Calculated properties

[r2SCAN+rVV10] bare Pt(111), Co atom (in C11H10Co2O5; bonded to 4 C, and to 2 Pt of the surface) of the adsorbed product of the step CCTBA → CO* + C11H10Co2O5* (CCTBA dissociates at its Co-C bond), coverage 0.94 per nm² (remark: the program warned about the relaxation's electronic state; the product may have lower forms): shortest bond length Co-C = 1.75 Å, longest bond length Co-C = 2.08 Å, shortest bond length Co-Pt (to the surface) = 2.49 Å, longest bond length Co-Pt (to the surface) = 2.52 Å, height above the adsorbate-free surface's top heavy atom = 2.1 Å